r²SCAN run on β-silicon nitride (P6_3/m), substitutional Hf on the Si site (Hf_Si), net spin moment: 0 μB for charge 0, 1 μB for charge -1 (remark: such values missed their lab check) finished: E(q = 0, Req of q = -1) − E(q = 0, Req of q = 0) = 1.13 eV, HR factor, q = 0, starting at the q = -1 geometry = 27, ħΩ (charge 0, 0/-1 configuration coordinate) = 37 meV, E(q = -1, Req of q = 0) − E(q = -1, Req of q = -1) = 0.85 eV, HR factor, q = -1, starting at the q = 0 geometry = 21, ħΩ (charge -1, 0/-1 configuration coordinate) = 33 meV
DD-r2SCAN run on monoclinic hafnia (P2_1/c), vacancy-Sn pair (Vac_O–Sn_Hf), O site in a shell of 3 Hf, mean radius 2.08 Å, charge states +2 and +1 with net moments of 0 μB and 1 μB respectively, the +1 state being metastable (remark: one charge is never the lowest (negative U); such values missed their lab check) finished: E(q = +2, Req of q = +1) − E(q = +2, Req of q = +2) = 1.69 eV, HR factor, q = +2, starting at the q = +1 geometry = 53, ħΩ (charge +2, +2/+1 configuration coordinate) = 28 meV, E(q = +1, Req of q = +2) − E(q = +1, Req of q = +1) = 1.58 eV, HR factor, q = +1, starting at the q = +2 geometry = 49, ħΩ (charge +1, +2/+1 configuration coordinate) = 29 meV
HISS run on diamond cubic silicon (Fd-3m), As-vacancy complex (Vac_Si–As_Si), net spin moment: 0 μB for charge +1, 1 μB for charge 0 (remark: such values missed their lab check) finished: E(q = +1, Req of q = 0) − E(q = +1, Req of q = +1) = 0.18 eV, HR factor, q = +1, starting at the q = 0 geometry = 8.3, ħΩ (charge +1, +1/0 configuration coordinate) = 21 meV, E(q = 0, Req of q = +1) − E(q = 0, Req of q = 0) = 0.18 eV, HR factor, q = 0, starting at the q = +1 geometry = 8.1, ħΩ (charge 0, +1/0 configuration coordinate) = 22 meV
HISS run on quartz (silicon dioxide) (P3_221), interstitial Cu (Cu_i), net spin moment: 0 μB for charge +1, 1 μB for charge 0 (remark: one charge is never the lowest (negative U); such values missed their lab check) finished: E(q = +1, Req of q = 0) − E(q = +1, Req of q = +1) = 3.17 eV
DD-r2SCAN run on IGZO (P2/m), substitutional Os on the Ga site (Os_Ga), ordered-cation model, N↑ − N↓ equivalent to 2 μB at q = +1 and 3 μB at q = 0 (remark: a lower electronic state was found; such values missed their lab check) finished: E(q = +1, Req of q = 0) − E(q = +1, Req of q = +1) = 1.28 eV, HR factor, q = +1, starting at the q = 0 geometry = 28, ħΩ (charge +1, +1/0 configuration coordinate) = 41 meV, E(q = 0, Req of q = +1) − E(q = 0, Req of q = 0) = 1.24 eV, HR factor, q = 0, starting at the q = +1 geometry = 35, ħΩ (charge 0, +1/0 configuration coordinate) = 31 meV
r²SCAN run on 4H-silicon carbide, interstitial Ni (Ni_i), net spin moment: 1 μB for charge +1, 0 μB for charge 0 (remark: such values missed their lab check) finished: E(q = +1, Req of q = 0) − E(q = +1, Req of q = +1) = 0.26 eV, HR factor, q = +1, starting at the q = 0 geometry = 5.8, ħΩ (charge +1, +1/0 configuration coordinate) = 34 meV, E(q = 0, Req of q = +1) − E(q = 0, Req of q = 0) = 0.37 eV, HR factor, q = 0, starting at the q = +1 geometry = 7.4, ħΩ (charge 0, +1/0 configuration coordinate) = 42 meV
HSE06 run on diamond-cubic Ge (Fd-3m), vacancy of Ge next to interstitial F, net spin 2 μB at charge -1 and 1 μB at charge -2 (remark: the spin is unsure; such values missed their lab check) finished: E(q = -2, Req of q = -1) − E(q = -2, Req of q = -2) = 0.14 eV
r²SCAN run on monoclinic ZrO2 (P21/c), S on O's site, on the O site with 3 Zr neighbours at a mean 2.09 Å, net spin 0 μB at charge +4 and 1 μB at charge +3 (remark: it has rearranged away from the named sites; one charge is never the lowest (negative U); such values missed their lab check) finished: E(q = +4, Req of q = +3) − E(q = +4, Req of q = +4) = 2.12 eV, E(q = +3, Req of q = +4) − E(q = +3, Req of q = +3) = 1.74 eV
HSE06 run on wurtzite gallium(III) nitride, substitutional F on the N site (F_N), net spin moment: 0 μB for charge +2, 1 μB for charge +1 (remark: one charge is never the lowest (negative U); from an extrapolated curve; such values missed their lab check) finished: E(q = +1, Req of q = +2) − E(q = +1, Req of q = +1) = 0.81 eV
r²SCAN run on alpha-aluminum oxide (R-3c), interstitial Rh (Rh_i), net spin moment: 1 μB for charge +2, 2 μB for charge +1 (remark: such values missed their lab check) finished: E(q = +2, Req of q = +1) − E(q = +2, Req of q = +2) = 1.46 eV, HR factor, q = +2, starting at the q = +1 geometry = 19, ħΩ (charge +2, +2/+1 configuration coordinate) = 68 meV, E(q = +1, Req of q = +2) − E(q = +1, Req of q = +1) = 1.60 eV, HR factor, q = +1, starting at the q = +2 geometry = 21, ħΩ (charge +1, +2/+1 configuration coordinate) = 68 meV